Task: estimate the DFT (PBEsol) result for the (010) In₂AlPSb₂ surface (Imm2) (4.4 Å slab).
Answer: surface energy 0.48 J m-2

Q: What does PET-OMAD-S (machine-learned potential) give for the (11-20) surface of HfSiC2 (P3m1) (5.0 Å film)?
A: The surface energy is 1.80 J m-2.

Q: What does PET-OMat-S (machine-learned potential) give for the (001) surface of Ti4NbN5 (Immm) (22.8 Å film)?
A: The surface energy is 2.49 J m-2.

Q: What does DFT (LDA) give for a (11-20)-oriented surface of cadmium zinc selenide (CdZn₂Se₃) (P3m1) (6.1 Å slab)?
A: The surface energy is 0.49 J m-2.

Q: What does SevenNet-l3i5 (machine-learned potential) give for the (10-10) wurtzite indium antimonide surface (16.2 Å slab)?
A: The surface energy is 0.28 J m-2.

Task: estimate the DFT (PBEsol) result for the (11-20) ordered In₀.₅Ga₀.₅As surface (P3m1) (4.1 Å slab).
Answer: surface energy 0.44 J m-2

Task: estimate the DFT (r2SCAN) result for the (11-20) surface of In2Ga2As3Sb (R3m) (4.2 Å film) (remark: doubtful: it includes the strain energy of another functional's geometry).
Answer: surface energy 0.45 J m-2

Task: estimate the DFT (PBEsol) result for a (110)-oriented surface of scandium vanadium silicide (ScVSi₄) (F222) (4.1 Å slab).
Answer: surface energy 1.44 J m-2